rev-vdW-DF2//r²SCAN+rVV10 predicts that MoO2Cl2 adsorbed on a full inhibitor layer of dichlorodimethylsilane (bound by SiMe2Cl2 + H* → SiC2H6Cl* + HCl; 2.8 per nm²) on amorphous SiO2 surface bearing 4.1 OH groups per nm² (surface cell area 1.45 nm²) (remark: not checked against measurements; one patch of a glass that a learned potential made; the slab has a lower form) has a molecular adsorption energy, E(surface + molecule) − E(surface) − E(molecule) of -0.37 eV.
r²SCAN+rVV10 gives the reaction ZrI* + 3 F* → Zr vacancy + ZrF3I(g) at a top Zr atom (originally bonded to already come out onto the surface, 6.4 Å from its site, and has 6 F) on fluorinated monoclinic ZrO2(-111), with 18.0 F per nm² (in a rebuilt form of the surface, 1.33 nm² cell) (remark: not checked against measurements; the surface has many rebuilt forms, and lower ones may exist; the surface is metastable, as it has a lower form) an E_des(etch product) of 2.50 eV.
LAK on r²SCAN geometries predicts that an O atom (bonded to 2 In and 2 Zn; to 2 In, 1 Ga and 1 Zn without the defect; 2.18 Å from the defect) at an O vacancy holding one H (charge -1; as H on metal; the missing O was bonded to 1 In, 1 Ga and 2 Zn; nearest metals Zn at 1.7 Å, Ga at 2.0 Å, Zn at 2.3 Å, In at 2.5 Å and Zn at 3.2 Å) in amorphous InGaZnO4 of low density (4.75 g/cm³) (remark: such values missed their lab check; a learned potential made the glass; it may ionize in a larger cell; metals trap two of the electrons, and in HSE06 such forms are almost never as stable as charge +1) has a ¹⁷O quadrupolar coupling constant C_Q of -1.19 MHz.
HSE06 ΔSCF on r²SCAN+rVV10 geometries predicts that a surface Si atom (bonded to H and 2 Si, and to C of the adsorbate; 0.1 Å above the adsorbate-free surface's top heavy atom) beside reacted COS (inserted into a surface Si-Si bond) on H/Si(100)-(2×1) (1 ML, one H per dimer atom) (adsorption density 0.85 nm⁻²) (remark: its lab check passed, but had no case like this; other products may be lower) has an EB(Si 2p3/2) (adsorbate-free surface E_vac = 0, calibrated to one experimental line) of 104.41 eV and a Si 2p3/2 core-level shift with respect to the substrate line of 0.50 eV.